orthorhombic ZrNbAg2 intermetallic [Amm2, No. 38] was studied in DFT-r2SCAN, where its average DOS within approximately ±0.2 eV of the Fermi level equals 0.872 states/eV per atom and its Fermi velocity averaged over the Fermi surface equals 3.472 10⁵ m/s.

Within r²SCAN+D3(BJ), rhombohedral barium carbide Ba2C [R-3m, No. 166] (remark: doubtful) is found to have an average DOS within approximately ±0.2 eV of the Fermi level of 0.986 states/eV per atom.

Within DFT-r2SCAN, tetragonal ruthenium cobalt silicide RuCoSi2 [P4/mmm, No. 123] is found to have an average DOS within approximately ±0.2 eV of the Fermi level of 0.404 states/eV per atom and a Fermi velocity averaged over the Fermi surface of 4.233 10⁵ m/s.

Within DFT-PBEsol, orthorhombic iridium platinum silicide IrPtSi2 [Pmn2_1, No. 31] (+3% shear, axes [010] and [100]) is found to have an average DOS within approximately ±0.2 eV of the Fermi level of 0.130 states/eV per atom, a ΔE vs. the undeformed cell of 3.538 meV/atom and a τ of 2.601 GPa.

Within DFT-PBEsol, hexagonal titanium molybdenum nitride TiMoN2 [P-6m2, No. 187] is found to have an average DOS within approximately ±0.2 eV of the Fermi level of 0.344 states/eV per atom and a Fermi velocity averaged over the Fermi surface of 2.077 10⁵ m/s.

Within DFT (LDA), Ru2Cu3Al3 [P-6m2] is found to have an average DOS within approximately ±0.2 eV of the Fermi level of 0.453 states/eV per atom.

tetragonal ordered In0.5Ga0.5Bi [P4/mmm, No. 123] (+3% isotropic strain within the (001) plane) was studied in DFT (LDA), where its average DOS within approximately ±0.2 eV of the Fermi level equals 0.510 states/eV per atom, its Fermi velocity averaged over the Fermi surface equals 9.649 10⁵ m/s, its ΔE vs. the undeformed cell equals 9.313 meV/atom and its average in-plane stress (σ_xx + σ_yy)/2 (tensile > 0) equals 1.793 GPa.

Within LDA (VWN), cubic beryllium germanide Be2Ge [Fm-3m, No. 225] (+2.25% isotropic strain within the (110) plane) is found to have an average DOS within approximately ±0.2 eV of the Fermi level of 0.091 states/eV per atom.

hexagonal NbReS2Te2 [P-6m2, No. 187] (under an applied pressure of 3 GPa) was studied in PBE+D3(BJ), where its average DOS within approximately ±0.2 eV of the Fermi level equals 0.977 states/eV per atom.

Within DFT (LDA), trigonal Sn2Ge5C [P3m1, No. 156] is found to have an average DOS within approximately ±0.2 eV of the Fermi level of 0.107 states/eV per atom.

Within LAK, tetragonal BaPd2Bi2 intermetallic [P4/mmm, No. 123] is found to have an average DOS within approximately ±0.2 eV of the Fermi level of 0.373 states/eV per atom.

Within DFT-PBEsol, hexagonal V4C2AsCl [P-6m2, No. 187] is found to have an average DOS within approximately ±0.2 eV of the Fermi level of 0.845 states/eV per atom.